{"compound": "Co1 Ge3 Pr1(100) surface", "space_group": "I4mm, tetragonal", "system": "4.2 Å film", "method": "DFT-PBEsol", "remark": "doubtful", "E_surf [J/m²]": 1.2}
{"compound": "KBiO2", "space_group": "C2/c", "system": "(100) surface, 15.9 Å film", "method": "TPSS", "IP [eV]": 5.1}
{"compound": "Ge1 La2 Ni3(112̄0) surface", "space_group": "P6̄m2, hexagonal", "system": "8.2 Å film", "method": "r²SCAN+rVV10", "E_surf [J/m²]": 1.6}
{"compound": "Na2 Pt1 Te2", "space_group": "Cmc2₁, orthorhombic", "method": "hybrid DFT (HSE06)", "atomic volume [A^3/atom]": 28}